Crystal	Symmetry	System	Functional	Result
K4MnCl6 (potassium hexachloromanganate(II))	Im-3m	-	r²SCAN+U+rVV10	current spin polarization P (maximized over direction) 0.0 %; maximum altermagnetic spin splitting 0.00 eV; average altermagnetic spin splitting 0.000 eV
PbTi3	P63/mmc	NSP calculation	r²SCAN	density 7.91 g cm⁻³; cohesion energy 4.33 eV per atom; density of states at the Fermi energy 1.10 per eV per atom
Pt4Se3Cl2	Pmmm	-	r²SCAN+rVV10	density 9.20 g cm⁻³; E_hull (compound itself excluded from the hull) 29 meV atom⁻¹; cohesion energy 4.35 eV per atom
TaTlN2	I-42d	-	r²SCAN+rVV10	density 9.23 g cm⁻³; E_hull (compound itself excluded from the hull) 203 meV atom⁻¹; cohesion energy 5.75 eV per atom